DFT results

a-HfO₂ slab with 6.7 surface OH per nm², reaction C7H18NO3Si* + H* → C7H19NO3Si at a full inhibitor layer of (3-aminopropyl)triethoxysilane (bound by APTES + H* → SiC7H18NO2* + C2H6O; 1.7 per nm²), 1.19 nm² cell by transition-state theory on HSE06-D3(BJ)//r²SCAN+rVV10 (remark: r2SCAN+rVV10 missed its lab check on layers' densities and losses; one patch of a glass that a learned potential made; the reference surface relaxed to a lower form) => Arrhenius Ea of the forward reaction at 250 °C 1.22 eV, 250 °C rate constant in the forward direction, as log10(k/s⁻¹) 1.5, log10 of the back-reaction rate constant in s⁻¹ at 250 °C 12.5, activation energy from the local Arrhenius slope for gaseous product desorption at 250 °C 2.86 eV, log10(k_des/s⁻¹) of the gaseous product at 250 °C -5.1